First-principles data

When Tl2AuTaSe4 (C2, #5) is calculated with vdW-DF-cx, the crystallographic density Dx is 8.28 g/cm3.
When Ra2BaTeO6 (Fm-3m, #225) is calculated with r2SCAN, the crystallographic density Dx is 7.64 g/cm3, the energy relative to competing phases is -16 meV/atom and the E_coh is 4.85 eV atom⁻¹.
When Ni7O8 (P4332) is calculated with r2SCAN+U, the crystallographic density Dx is 6.29 g/cm3, the energy relative to competing phases is 59 meV/atom and the density of states at the Fermi level is 0.38 per eV per atom.
We ran r2SCAN on Na4CaMo2S6 (C2/m, #12) and found that its crystallographic density Dx is 2.95 g/cm3 and its E_coh is 3.96 eV atom⁻¹.
When Na5In2Te6 (Cmc21, #36) is calculated with r2SCAN+rVV10, the crystallographic density Dx is 4.59 g/cm3, the energy relative to competing phases is -14 meV/atom and the E_coh is 2.86 eV atom⁻¹.
When MnCl4 (P2/c, #13) is calculated with r2SCAN+rVV10, the crystallographic density Dx is 2.88 g/cm3, the energy relative to competing phases is 0 meV/atom and the E_coh is 2.92 eV atom⁻¹.
We ran PBE on CeIrSi2 (Cmcm, #63) and found that its crystallographic density Dx is 8.69 g/cm3, its energy relative to competing phases is 5 meV/atom, its E_coh is 6.14 eV atom⁻¹ and its density of states at the Fermi level is 0.98 per eV per atom.
We ran r2SCAN+U+rVV10 on NiMn(OH)6 (P1) and found that its crystallographic density Dx is 3.31 g/cm3 and its energy relative to competing phases is 23 meV/atom.
Experimentally, UAsTe (UGeTe type, I4/mmm) has a density of 9.836 g/cm³ (X-ray diffraction). When UAsTe (P4/nmm, #129) is calculated with PBE, the crystallographic density Dx is 9.60 g/cm3, the energy relative to competing phases is 32 meV/atom, the E_coh is 4.54 eV atom⁻¹ and the density of states at the Fermi level is 2.07 per eV per atom.
We ran r2SCAN+rVV10 on CsAuClF2 (C2/m) and found that its crystallographic density Dx is 5.34 g/cm3 and its E_coh is 3.25 eV atom⁻¹.
We ran r2SCAN on GdBO3 (P21/m, #11) and found that its crystallographic density Dx is 6.22 g/cm3, its energy relative to competing phases is 52 meV/atom and its E_coh is 7.00 eV atom⁻¹.
Measurements on BaHCl (P4/nmm) find a density of 4.15 g/cm³ (PbFCl type). When BaHCl (P4/nmm, #129) is calculated with PBE, the crystallographic density Dx is 4.07 g/cm3, the energy relative to competing phases is -29 meV/atom and the E_coh is 3.48 eV atom⁻¹.
We ran r2SCAN on Rh3Zn (Pm-3m) and found that its crystallographic density Dx is 11.39 g/cm3, its energy relative to competing phases is 87 meV/atom, its E_coh is 4.58 eV atom⁻¹ and its density of states at the Fermi level is 1.10 per eV per atom.
We ran r2SCAN+U+rVV10 on Ca2MnO2(OH)3 (P-1, #2) and found that its crystallographic density Dx is 2.97 g/cm3 and its energy relative to competing phases is 38 meV/atom.
When La3Mn2Si2H5 (I4/mmm) is calculated with r2SCAN, the crystallographic density Dx is 5.35 g/cm3, the E_coh is 3.96 eV atom⁻¹ and the density of states at the Fermi level is 0.018 per eV per atom.
We ran r2SCAN+U on AgMnF3 (R3m, #160) and found that its crystallographic density Dx is 5.12 g/cm3.
When Ti4TaSi3 (I4/mcm, #140) is calculated with PBE, the crystallographic density Dx is 6.07 g/cm3, the energy relative to competing phases is 38 meV/atom, the E_coh is 6.07 eV atom⁻¹ and the density of states at the Fermi level is 0.69 per eV per atom.
When ReCoP (Pnma, #62) is calculated with r2SCAN+rVV10, the crystallographic density Dx is 13.13 g/cm3, the energy relative to competing phases is 74 meV/atom, the E_coh is 5.83 eV atom⁻¹ and the density of states at the Fermi level is 0.36 per eV per atom.
In the lab, ThS2 (Pnma) shows a density of 7.3 g/cm³ (pycnometry) and a cohesive energy of 6.15 eV per atom (heats of formation). When ThS2 (P63mc, #186) is calculated with r2SCAN+rVV10, the crystallographic density Dx is 5.73 g/cm3, the energy relative to competing phases is 192 meV/atom and the E_coh is 6.33 eV atom⁻¹.
When TiBr3 (rhombohedral, R-3) is measured, the density is 4.24 g/cm³ (X-ray diffraction). We ran r2SCAN+U+rVV10 on TiBr3 (Cmcm, #63) and found that its crystallographic density Dx is 4.18 g/cm3 and its energy relative to competing phases is 46 meV/atom.
We ran r2SCAN on Li6Ge3IrO12 (P1, #1) and found that its crystallographic density Dx is 5.18 g/cm3, its energy relative to competing phases is 58 meV/atom and its E_coh is 4.65 eV atom⁻¹.
We ran r2SCAN+U+rVV10 on CsFeO2 (I-42d, #122) and found that its crystallographic density Dx is 5.04 g/cm3.
We ran r2SCAN on KNaPtAs2 (P-1, #2) and found that its crystallographic density Dx is 6.19 g/cm3, its energy relative to competing phases is 46 meV/atom and its E_coh is 3.26 eV atom⁻¹.
We ran r2SCAN on GdScSi (I4/mmm) and found that its crystallographic density Dx is 5.49 g/cm3, its energy relative to competing phases is -37 meV/atom, its E_coh is 4.97 eV atom⁻¹ and its density of states at the Fermi level is 0.45 per eV per atom.
We ran r2SCAN on SrRhSn2 (Cmcm, #63) and found that its crystallographic density Dx is 6.90 g/cm3, its E_coh is 4.12 eV atom⁻¹ and its density of states at the Fermi level is 0.49 per eV per atom.
We ran r2SCAN on Lu2Cu2Se3S (P21, #4) and found that its crystallographic density Dx is 7.87 g/cm3, its energy relative to competing phases is 58 meV/atom and its E_coh is 4.73 eV atom⁻¹.
When VO2F (Pmmn, #59) is calculated with r2SCAN+rVV10, the crystallographic density Dx is 3.29 g/cm3, the energy relative to competing phases is 77 meV/atom and the E_coh is 5.47 eV atom⁻¹.
When Bi3Al2Te3I3Br6 (Cm) is calculated with r2SCAN+D4, the crystallographic density Dx is 4.89 g/cm3 and the energy relative to competing phases is 37 meV/atom.
When YPd2Pt (Cmcm, #63) is calculated with r2SCAN, the crystallographic density Dx is 11.87 g/cm3, the energy relative to competing phases is 34 meV/atom, the E_coh is 5.42 eV atom⁻¹ and the density of states at the Fermi level is 0.45 per eV per atom.
When SrCuScSe3 (Cmcm, #63) is calculated with r2SCAN, the crystallographic density Dx is 5.27 g/cm3, the energy relative to competing phases is -28 meV/atom and the E_coh is 4.58 eV atom⁻¹.
We ran PBEsol on Cu3Ti3S8 (R-3m, #166) and found that its crystallographic density Dx is 4.11 g/cm3 and its density of states at the Fermi level is 0.43 per eV per atom.
When V2SI2 (I4mm, #107) is calculated with r2SCAN+rVV10, the crystallographic density Dx is 4.82 g/cm3, the energy relative to competing phases is 285 meV/atom and the E_coh is 3.93 eV atom⁻¹.